Relaxed structures from a DFT study of SiH2Cl2 adsorbed on Si-terminated TaSi2(10-12) precovered with 17.7 Ta per nm²

They can include metastable forms and reference structures, such as a clean host or a free molecule. Learned potentials proposed many of the starting structures, and made any amorphous part.

A slab (Cl2H2Si61Ta54), relaxed in rev-vdW-DF2 with the first 45 atoms held:
119
Lattice="14.3049 0 0 -4.6427 10.6756 0 0 0 27.5" pbc="T T F"
Si 10.787 1.638 6
Si 6.519 2.264 6.038
Si -0.298 5.197 6
Si 9.74 5.822 6.038
Si 2.923 8.755 6
Si -1.344 9.381 6.038
Si 13.721 0.529 6.488
Si 2.636 4.087 6.488
Si 5.857 7.646 6.488
Ta 8.317 0.564 6.88
Si 4.068 1.101 6.86
Ta 11.538 4.123 6.88
Si 7.289 4.66 6.86
Ta 0.454 7.681 6.88
Si 10.509 8.218 6.86
Ta 0.257 3.004 7.31
Ta 3.478 6.563 7.31
Ta 6.698 10.121 7.31
Ta 1.67 0.107 7.74
Ta 4.891 3.665 7.74
Ta 8.112 7.224 7.74
Si 9.069 3.049 7.759
Si -2.015 6.607 7.759
Si 1.205 10.166 7.759
Si 12.182 1.921 8.132
Si 1.098 5.48 8.132
Si 4.319 9.038 8.132
Si 6.761 2.045 8.581
Si 2.493 2.671 8.62
Si 9.981 5.604 8.581
Si 5.714 6.229 8.62
Si -1.103 9.162 8.581
Si 8.935 9.788 8.62
Si 9.695 0.936 9.069
Si -1.389 4.494 9.069
Si 1.831 8.053 9.069
Si 0.042 1.508 9.442
Si 3.263 5.067 9.442
Si 6.483 8.625 9.442
Ta 4.291 0.971 9.461
Ta 7.512 4.53 9.461
Ta 10.733 8.088 9.461
Ta 10.536 3.411 9.891
Ta -0.548 6.97 9.891
Ta 2.672 10.528 9.891
Ta 11.951 0.498 10.349
Si 5.024 3.437 10.34
Ta 4.083 7.617 10.333
Ta 0.862 4.048 10.352
Si 8.255 6.999 10.353
Si -2.834 10.563 10.362
Si 8.159 2.332 10.717
Si 11.366 5.898 10.708
Si 0.307 9.44 10.709
Si 2.728 2.414 11.182
Si 12.781 3.026 11.194
Si 5.941 5.989 11.174
Si 1.705 6.598 11.174
Si 9.174 9.558 11.189
Si 4.92 10.152 11.179
Si 5.706 1.28 11.628
Si 8.885 4.856 11.649
Si -2.159 8.405 11.63
Si 10.293 1.934 12.031
Si -0.808 5.519 12.033
Si 2.445 9.063 12.045
Ta 0.269 1.351 12.116
Ta 3.48 4.903 12.064
Ta 6.701 8.465 12.065
Ta 3.371 0.194 12.418
Ta 6.529 3.764 12.415
Ta 9.776 7.34 12.424
Ta 7.985 0.837 12.816
Ta 11.157 4.437 12.804
Ta 0.132 7.96 12.822
Si 12.021 0.233 13.005
Si 0.947 3.905 12.962
Si 4.158 7.388 12.953
Si 3.719 2.689 13.465
Si 6.806 6.249 13.509
Si 10.044 9.791 13.541
Si 12.846 2.854 13.765
Si 1.895 6.487 13.933
Si 5.124 10.004 13.877
Ta 5.706 1.325 14.28
Ta 8.863 4.967 14.318
Ta -2.14 8.464 14.259
Ta 10.465 1.889 14.591
Si 7.724 2.797 14.57
Ta -0.667 5.513 14.566
Si 10.934 6.355 14.611
Ta 2.582 9.013 14.616
Si -0.078 9.839 14.655
Ta 2.029 0.765 14.798
Ta 8.33 8.064 14.836
Ta 5.231 4.441 14.871
Ta 2.426 4.286 15.013
Ta 5.452 7.795 15.116
Ta 13.327 0.731 15.156
Ta 0.278 2.972 15.597
Ta 8.304 0.687 15.898
Ta 11.521 4.18 15.875
Ta 0.42 7.711 16.085
Ta 3.902 2.107 16.221
Ta 3.213 6.608 16.18
Ta -3.948 9.198 16.215
Ta 6.542 10.01 16.151
Ta 7.075 5.827 16.259
Ta 9.023 3.44 16.717
Ta -2.061 6.925 16.741
Ta 1.251 10.546 16.797
Ta 6.374 2.647 16.882
Ta 9.663 6.286 16.913
Ta -1.425 9.751 16.91
Si 4.268 9.119 17.102
H 6.067 9.655 17.892
Cl 1.665 6.848 18.102
H 3.847 8.682 18.477
Cl 8.139 5.136 18.611

A slab (Cl2H2Si61Ta54), relaxed in rev-vdW-DF2 with the first 45 atoms held:
119
Lattice="14.3049 0 0 -4.6427 10.6756 0 0 0 27.5" pbc="T T F"
Si 10.787 1.638 6
Si 6.519 2.264 6.038
Si -0.298 5.197 6
Si 9.74 5.822 6.038
Si 2.923 8.755 6
Si -1.344 9.381 6.038
Si 13.721 0.529 6.488
Si 2.636 4.087 6.488
Si 5.857 7.646 6.488
Ta 8.317 0.564 6.88
Si 4.068 1.101 6.86
Ta 11.538 4.123 6.88
Si 7.289 4.66 6.86
Ta 0.454 7.681 6.88
Si 10.509 8.218 6.86
Ta 0.257 3.004 7.31
Ta 3.478 6.563 7.31
Ta 6.698 10.121 7.31
Ta 1.67 0.107 7.74
Ta 4.891 3.665 7.74
Ta 8.112 7.224 7.74
Si 9.069 3.049 7.759
Si -2.015 6.607 7.759
Si 1.205 10.166 7.759
Si 12.182 1.921 8.132
Si 1.098 5.48 8.132
Si 4.319 9.038 8.132
Si 6.761 2.045 8.581
Si 2.493 2.671 8.62
Si 9.981 5.604 8.581
Si 5.714 6.229 8.62
Si -1.103 9.162 8.581
Si 8.935 9.788 8.62
Si 9.695 0.936 9.069
Si -1.389 4.494 9.069
Si 1.831 8.053 9.069
Si 0.042 1.508 9.442
Si 3.263 5.067 9.442
Si 6.483 8.625 9.442
Ta 4.291 0.971 9.461
Ta 7.512 4.53 9.461
Ta 10.733 8.088 9.461
Ta 10.536 3.411 9.891
Ta -0.548 6.97 9.891
Ta 2.672 10.528 9.891
Ta 11.949 0.492 10.344
Si 8.258 7.001 10.348
Ta 4.083 7.613 10.289
Si 5.027 3.441 10.371
Ta 0.867 4.048 10.364
Si -2.833 10.566 10.369
Si 8.163 2.322 10.712
Si 11.365 5.884 10.712
Si 0.287 9.447 10.684
Si 2.738 2.444 11.231
Si 12.8 2.999 11.231
Si 5.948 5.978 11.17
Si 1.72 6.582 11.164
Si 9.183 9.557 11.182
Si 4.921 10.17 11.177
Si 8.912 4.847 11.624
Si -2.171 8.388 11.61
Si 5.678 1.299 11.661
Si 2.415 9.068 11.945
Si 10.301 1.923 12.043
Si -0.813 5.525 12.037
Ta 6.7 8.453 12.037
Ta 0.321 1.363 12.191
Ta 3.503 4.914 12.15
Ta 3.369 0.18 12.428
Ta 6.583 3.75 12.419
Ta 9.754 7.312 12.435
Ta 7.952 0.839 12.82
Ta 11.18 4.422 12.832
Si 4.184 7.511 12.822
Ta 0.13 7.962 12.773
Si 12.002 0.196 12.999
Si 1.055 4.017 13
Si 6.729 6.209 13.514
Si 9.974 9.692 13.522
Si 3.297 2.682 13.708
Si 12.816 2.794 13.871
Si 2.002 6.618 13.868
Si 5.113 9.956 13.857
Ta -2.143 8.33 14.223
Ta 5.555 1.333 14.32
Ta 8.818 4.885 14.269
Ta 2.531 9.174 14.458
Ta 10.414 1.797 14.604
Ta -0.717 5.407 14.567
Si 7.64 2.735 14.654
Si 10.82 6.323 14.673
Si -0.154 9.783 14.679
Ta 2.029 0.456 14.823
Ta 5.174 4.257 14.801
Ta 8.144 8.036 14.836
Ta 5.264 7.714 15.094
Ta 13.285 0.595 15.162
Ta 0.652 2.821 15.23
Ta 2.477 4.727 15.336
Ta 8.272 0.592 15.931
Ta 11.458 4.112 15.871
Ta 0.448 7.575 15.927
Ta 10.296 8.973 16.144
Ta 6.488 9.938 16.119
Ta 3.695 2.148 16.31
Ta 7.039 5.593 16.255
Ta 2.997 7.438 16.483
Ta 8.996 3.376 16.741
Ta -2.056 6.806 16.74
Ta 1.252 10.314 16.794
Ta 9.534 6.163 16.906
Ta 6.377 2.59 17.026
Ta -1.541 9.592 17.023
H 3.39 2.147 18.235
Si 4.548 0.972 18.406
H 1.044 10.514 18.761
Cl 5.82 2.565 19.514
Cl -1.648 10.395 19.475

A slab (Cl2H2Si61Ta54), relaxed in rev-vdW-DF2 with the first 45 atoms held:
119
Lattice="14.3049 0 0 -4.6427 10.6756 0 0 0 27.5" pbc="T T F"
Si 10.787 1.638 6
Si 6.519 2.264 6.038
Si -0.298 5.197 6
Si 9.74 5.822 6.038
Si 2.923 8.755 6
Si -1.344 9.381 6.038
Si 13.721 0.529 6.488
Si 2.636 4.087 6.488
Si 5.857 7.646 6.488
Ta 8.317 0.564 6.88
Si 4.068 1.101 6.86
Ta 11.538 4.123 6.88
Si 7.289 4.66 6.86
Ta 0.454 7.681 6.88
Si 10.509 8.218 6.86
Ta 0.257 3.004 7.31
Ta 3.478 6.563 7.31
Ta 6.698 10.121 7.31
Ta 1.67 0.107 7.74
Ta 4.891 3.665 7.74
Ta 8.112 7.224 7.74
Si 9.069 3.049 7.759
Si -2.015 6.607 7.759
Si 1.205 10.166 7.759
Si 12.182 1.921 8.132
Si 1.098 5.48 8.132
Si 4.319 9.038 8.132
Si 6.761 2.045 8.581
Si 2.493 2.671 8.62
Si 9.981 5.604 8.581
Si 5.714 6.229 8.62
Si -1.103 9.162 8.581
Si 8.935 9.788 8.62
Si 9.695 0.936 9.069
Si -1.389 4.494 9.069
Si 1.831 8.053 9.069
Si 0.042 1.508 9.442
Si 3.263 5.067 9.442
Si 6.483 8.625 9.442
Ta 4.291 0.971 9.461
Ta 7.512 4.53 9.461
Ta 10.733 8.088 9.461
Ta 10.536 3.411 9.891
Ta -0.548 6.97 9.891
Ta 2.672 10.528 9.891
Ta 0.86 4.047 10.333
Ta 4.092 7.622 10.328
Ta 11.95 0.481 10.362
Si 5.026 3.441 10.362
Si 8.25 7.005 10.351
Si -2.833 10.565 10.355
Si 8.14 2.331 10.706
Si 11.379 5.883 10.682
Si 0.296 9.456 10.696
Si 1.718 6.597 11.145
Si 2.732 2.438 11.219
Si 12.809 2.995 11.203
Si 5.95 5.995 11.175
Si 9.194 9.547 11.199
Si 4.915 10.152 11.197
Si 8.909 4.846 11.612
Si -2.163 8.389 11.619
Si 5.652 1.31 11.657
Si 10.266 1.948 12.026
Si -0.81 5.517 12.012
Si 2.436 9.056 12.007
Ta 3.483 4.916 12.092
Ta 6.716 8.466 12.095
Ta 0.314 1.357 12.179
Ta 3.333 0.178 12.44
Ta 6.56 3.783 12.413
Ta 9.801 7.298 12.408
Ta 7.923 0.885 12.814
Ta 11.188 4.41 12.777
Ta 0.123 7.946 12.762
Si 1.038 3.994 12.932
Si 4.192 7.367 12.95
Si 12.032 0.311 12.994
Si 6.842 6.218 13.507
Si -4.155 9.717 13.52
Si 3.292 2.716 13.704
Si 12.803 2.811 13.845
Si 1.966 6.569 13.781
Si 4.986 9.976 13.777
Ta 8.913 4.84 14.241
Ta 5.492 1.417 14.301
Ta -2.099 8.311 14.263
Ta -0.676 5.431 14.537
Ta 10.346 1.879 14.565
Si 7.591 2.786 14.627
Si 10.924 6.251 14.649
Ta 2.571 9.082 14.554
Si -0.07 9.766 14.609
Ta 5.038 4.529 14.788
Ta 8.467 7.849 14.822
Ta 2.212 0.492 14.958
Ta 13.472 0.633 15.082
Ta 5.496 7.81 15.105
Ta 0.644 2.793 15.167
Ta 2.296 4.681 15.301
Ta 6.701 10.039 15.665
Ta 8.231 0.623 15.896
Ta 11.519 4.075 15.908
Ta 0.535 7.577 15.942
Ta 3.355 6.84 16.149
Ta 7.115 5.593 16.189
Ta 3.764 2.267 16.322
Ta -3.886 9.033 16.253
Ta 8.998 3.322 16.718
Ta -1.97 6.746 16.744
Ta 1.136 10.539 16.766
Ta 6.304 2.703 16.872
Ta 9.642 6.08 16.914
Ta -1.373 9.451 17.024
Cl 1.913 10.186 19.302
H 0.629 7.537 19.555
Cl -1.413 9.647 19.688
Si 0.495 8.889 20.137
H 0.617 9.034 21.611

A slab (Cl2H2Si61Ta54), relaxed in rev-vdW-DF2 with the first 45 atoms held:
119
Lattice="14.3049 0 0 -4.6427 10.6756 0 0 0 27.5" pbc="T T F"
Si 10.787 1.638 6
Si 6.519 2.264 6.038
Si -0.298 5.197 6
Si 9.74 5.822 6.038
Si 2.923 8.755 6
Si -1.344 9.381 6.038
Si 13.721 0.529 6.488
Si 2.636 4.087 6.488
Si 5.857 7.646 6.488
Ta 8.317 0.564 6.88
Si 4.068 1.101 6.86
Ta 11.538 4.123 6.88
Si 7.289 4.66 6.86
Ta 0.454 7.681 6.88
Si 10.509 8.218 6.86
Ta 0.257 3.004 7.31
Ta 3.478 6.563 7.31
Ta 6.698 10.121 7.31
Ta 1.67 0.107 7.74
Ta 4.891 3.665 7.74
Ta 8.112 7.224 7.74
Si 9.069 3.049 7.759
Si -2.015 6.607 7.759
Si 1.205 10.166 7.759
Si 12.182 1.921 8.132
Si 1.098 5.48 8.132
Si 4.319 9.038 8.132
Si 6.761 2.045 8.581
Si 2.493 2.671 8.62
Si 9.981 5.604 8.581
Si 5.714 6.229 8.62
Si -1.103 9.162 8.581
Si 8.935 9.788 8.62
Si 9.695 0.936 9.069
Si -1.389 4.494 9.069
Si 1.831 8.053 9.069
Si 0.042 1.508 9.442
Si 3.263 5.067 9.442
Si 6.483 8.625 9.442
Ta 4.291 0.971 9.461
Ta 7.512 4.53 9.461
Ta 10.733 8.088 9.461
Ta 10.536 3.411 9.891
Ta -0.548 6.97 9.891
Ta 2.672 10.528 9.891
Ta 11.951 0.494 10.342
Ta 0.864 4.043 10.349
Ta 4.087 7.614 10.319
Si 5.032 3.44 10.354
Si 8.259 7 10.352
Si -2.834 10.562 10.362
Si 8.152 2.331 10.721
Si 11.356 5.89 10.713
Si 0.302 9.449 10.691
Si 1.721 6.586 11.143
Si 2.736 2.43 11.21
Si 12.792 3.006 11.209
Si 5.949 5.994 11.185
Si 9.186 9.556 11.192
Si 4.918 10.158 11.169
Si 5.689 1.302 11.641
Si -2.179 8.398 11.628
Si 8.88 4.847 11.67
Si 10.288 1.934 12.021
Si -0.819 5.507 12.016
Si 2.443 9.037 11.986
Ta 3.498 4.911 12.084
Ta 6.7 8.477 12.057
Ta 0.315 1.363 12.167
Ta 3.372 0.19 12.412
Ta 6.539 3.769 12.431
Ta 9.756 7.323 12.439
Ta 7.952 0.822 12.811
Ta 11.158 4.437 12.823
Ta 0.117 7.931 12.755
Si 4.203 7.383 12.95
Si 12.05 0.231 12.979
Si 1.043 3.949 12.954
Si 6.784 6.287 13.538
Si 10.058 9.73 13.549
Si 3.518 2.704 13.615
Si 12.815 2.813 13.775
Si 1.947 6.534 13.799
Si 5.145 10.043 13.813
Ta 5.637 1.372 14.302
Ta 8.81 4.931 14.349
Ta -2.117 8.374 14.263
Ta -0.651 5.455 14.546
Ta 2.589 9.06 14.511
Ta 10.461 1.861 14.573
Si 7.757 2.71 14.599
Si -0.052 9.795 14.552
Si 10.866 6.329 14.677
Ta 2.126 0.553 14.848
Ta 5.165 4.426 14.844
Ta 8.298 8.089 14.859
Ta 13.325 0.639 15.149
Ta 5.436 7.955 15.137
Ta 0.529 2.816 15.234
Ta 2.38 4.554 15.2
Ta 8.369 0.535 15.924
Ta 11.559 4.134 15.869
Ta 0.511 7.654 15.916
Ta 3.351 6.793 16.095
Ta 6.584 10.131 16.114
Ta 3.87 2.162 16.271
Ta 6.951 5.861 16.343
Ta 10.336 9.114 16.261
Ta 9.083 3.306 16.744
Ta -1.995 6.827 16.719
Ta 1.187 10.477 16.695
Ta 6.452 2.688 16.887
Ta 9.568 6.133 16.942
Ta -1.332 9.659 16.893
H 8.121 1.659 17.562
H 6.619 5.805 18.224
Si 7.754 4.632 18.509
Cl 10.618 7.895 18.552
Cl 7.571 4.844 20.591

A slab (Cl2H2Si61Ta54), relaxed in rev-vdW-DF2 with the first 45 atoms held:
119
Lattice="14.3049 0 0 -4.6427 10.6756 0 0 0 27.5" pbc="T T F"
Si 10.787 1.638 6
Si 6.519 2.264 6.038
Si -0.298 5.197 6
Si 9.74 5.822 6.038
Si 2.923 8.755 6
Si -1.344 9.381 6.038
Si 13.721 0.529 6.488
Si 2.636 4.087 6.488
Si 5.857 7.646 6.488
Ta 8.317 0.564 6.88
Si 4.068 1.101 6.86
Ta 11.538 4.123 6.88
Si 7.289 4.66 6.86
Ta 0.454 7.681 6.88
Si 10.509 8.218 6.86
Ta 0.257 3.004 7.31
Ta 3.478 6.563 7.31
Ta 6.698 10.121 7.31
Ta 1.67 0.107 7.74
Ta 4.891 3.665 7.74
Ta 8.112 7.224 7.74
Si 9.069 3.049 7.759
Si -2.015 6.607 7.759
Si 1.205 10.166 7.759
Si 12.182 1.921 8.132
Si 1.098 5.48 8.132
Si 4.319 9.038 8.132
Si 6.761 2.045 8.581
Si 2.493 2.671 8.62
Si 9.981 5.604 8.581
Si 5.714 6.229 8.62
Si -1.103 9.162 8.581
Si 8.935 9.788 8.62
Si 9.695 0.936 9.069
Si -1.389 4.494 9.069
Si 1.831 8.053 9.069
Si 0.042 1.508 9.442
Si 3.263 5.067 9.442
Si 6.483 8.625 9.442
Ta 4.291 0.971 9.461
Ta 7.512 4.53 9.461
Ta 10.733 8.088 9.461
Ta 10.536 3.411 9.891
Ta -0.548 6.97 9.891
Ta 2.672 10.528 9.891
Ta 11.954 0.501 10.343
Ta 0.861 4.038 10.348
Si 8.259 6.997 10.345
Ta 4.087 7.62 10.306
Si 5.029 3.437 10.35
Si -2.834 10.559 10.371
Si 8.15 2.327 10.715
Si 11.36 5.888 10.713
Si 0.307 9.442 10.695
Si 1.722 6.583 11.14
Si 2.735 2.426 11.211
Si 12.79 3.011 11.225
Si 5.952 5.996 11.169
Si 9.191 9.556 11.195
Si 4.92 10.166 11.174
Si -2.181 8.38 11.637
Si 5.685 1.308 11.651
Si 8.89 4.84 11.656
Si 10.279 1.945 12.031
Si -0.812 5.515 12.027
Si 2.449 9.054 11.998
Ta 3.497 4.909 12.09
Ta 6.716 8.49 12.053
Ta 0.313 1.358 12.175
Ta 3.387 0.176 12.411
Ta 6.548 3.769 12.411
Ta 9.721 7.31 12.452
Ta 7.951 0.826 12.817
Ta 11.159 4.448 12.834
Ta 0.134 7.925 12.763
Si 4.222 7.408 12.886
Si 12.037 0.282 12.968
Si 1.029 3.957 12.959
Si 6.864 6.291 13.486
Si 3.492 2.713 13.622
Si 10.013 9.685 13.55
Si 2.048 6.537 13.751
Si 5.151 10.049 13.817
Si 12.769 2.818 13.864
Ta 5.582 1.349 14.328
Ta 8.827 4.915 14.331
Ta -2.102 8.364 14.276
Ta 2.675 9.08 14.537
Ta 10.4 1.867 14.588
Si 7.666 2.746 14.575
Ta -0.715 5.393 14.56
Si -0.015 9.746 14.591
Si 10.88 6.327 14.713
Ta 2.09 0.535 14.797
Ta 5.187 4.493 14.789
Ta 5.468 7.895 15.031
Ta 8.306 8.016 14.96
Ta 13.321 0.62 15.141
Ta 0.557 2.808 15.22
Ta 2.387 4.586 15.212
Ta 0.663 7.526 15.818
Ta 8.285 0.625 15.921
Ta 11.487 4.141 15.931
Ta 6.538 10.114 16.095
Ta 3.782 2.2 16.259
Ta -3.919 9.133 16.25
Ta 6.889 5.754 16.444
Ta 3.631 6.571 16.395
H 2.431 8.165 16.396
Ta 8.913 3.351 16.724
Ta -1.915 6.934 16.792
Ta 1.205 10.382 16.801
Ta 6.323 2.59 16.862
Ta 9.509 6.175 16.894
Ta -1.358 9.741 16.897
Cl 5.169 6.036 18.303
Si 0.071 8.193 18.283
Cl 11.556 5.082 18.366
H 0.559 7.743 19.634

A slab (Si60Ta54), relaxed in rev-vdW-DF2 with the first 45 atoms held:
114
Lattice="14.3049 0 0 -4.6427 10.6756 0 0 0 27.5" pbc="T T F"
Si 10.787 1.638 6
Si 6.519 2.264 6.038
Si -0.298 5.197 6
Si 9.74 5.822 6.038
Si 2.923 8.755 6
Si -1.344 9.381 6.038
Si 13.721 0.529 6.488
Si 2.636 4.087 6.488
Si 5.857 7.646 6.488
Ta 8.317 0.564 6.88
Si 4.068 1.101 6.86
Ta 11.538 4.123 6.88
Si 7.289 4.66 6.86
Ta 0.454 7.681 6.88
Si 10.509 8.218 6.86
Ta 0.257 3.004 7.31
Ta 3.478 6.563 7.31
Ta 6.698 10.121 7.31
Ta 1.67 0.107 7.74
Ta 4.891 3.665 7.74
Ta 8.112 7.224 7.74
Si 9.069 3.049 7.759
Si -2.015 6.607 7.759
Si 1.205 10.166 7.759
Si 12.182 1.921 8.132
Si 1.098 5.48 8.132
Si 4.319 9.038 8.132
Si 6.761 2.045 8.581
Si 2.493 2.671 8.62
Si 9.981 5.604 8.581
Si 5.714 6.229 8.62
Si -1.103 9.162 8.581
Si 8.935 9.788 8.62
Si 9.695 0.936 9.069
Si -1.389 4.494 9.069
Si 1.831 8.053 9.069
Si 0.042 1.508 9.442
Si 3.263 5.067 9.442
Si 6.483 8.625 9.442
Ta 4.291 0.971 9.461
Ta 7.512 4.53 9.461
Ta 10.733 8.088 9.461
Ta 10.536 3.411 9.891
Ta -0.548 6.97 9.891
Ta 2.672 10.528 9.891
Ta 11.949 0.492 10.344
Ta 0.861 4.046 10.345
Si 8.256 7.002 10.348
Ta 4.089 7.618 10.324
Si 5.027 3.441 10.36
Si -2.834 10.564 10.361
Si 8.15 2.33 10.719
Si 11.366 5.886 10.7
Si 0.304 9.451 10.69
Si 1.721 6.592 11.144
Si 2.732 2.434 11.214
Si 12.797 2.999 11.214
Si 5.948 5.993 11.179
Si 9.188 9.557 11.192
Si 4.916 10.161 11.188
Si 5.68 1.305 11.644
Si 8.898 4.845 11.632
Si -2.172 8.392 11.616
Si 10.287 1.934 12.034
Si -0.819 5.513 12.022
Si 2.445 9.049 11.998
Ta 3.491 4.916 12.094
Ta 6.708 8.472 12.06
Ta 0.316 1.364 12.175
Ta 3.364 0.183 12.421
Ta 6.553 3.776 12.421
Ta 9.768 7.313 12.427
Ta 7.946 0.848 12.826
Ta 11.171 4.425 12.805
Ta 0.119 7.943 12.755
Si 1.033 3.981 12.948
Si 12.024 0.246 12.986
Si 4.202 7.387 12.956
Si 6.82 6.265 13.519
Si 10.061 9.714 13.535
Si 3.377 2.71 13.669
Si 12.79 2.8 13.829
Si 1.955 6.555 13.786
Si 5.104 10.014 13.84
Ta -2.114 8.345 14.244
Ta 5.548 1.384 14.289
Ta 8.86 4.89 14.28
Ta 2.584 9.095 14.531
Ta 10.396 1.854 14.593
Si 7.637 2.764 14.622
Ta -0.68 5.434 14.553
Si -0.072 9.775 14.583
Si 10.878 6.311 14.662
Ta 5.116 4.461 14.812
Ta 2.138 0.505 14.875
Ta 8.343 8.004 14.862
Ta 13.351 0.613 15.132
Ta 5.487 7.875 15.132
Ta 0.589 2.786 15.185
Ta 2.333 4.622 15.258
Ta 8.26 0.615 15.923
Ta 11.495 4.118 15.891
Ta 0.519 7.614 15.923
Ta 6.604 10.082 16.04
Ta 3.333 6.834 16.109
Ta 7.089 5.678 16.238
Ta -3.912 9.071 16.238
Ta 3.791 2.193 16.29
Ta 9 3.359 16.729
Ta -2 6.827 16.739
Ta 1.161 10.516 16.711
Ta 6.335 2.659 16.889
Ta 9.618 6.139 16.926
Ta -1.381 9.567 16.936
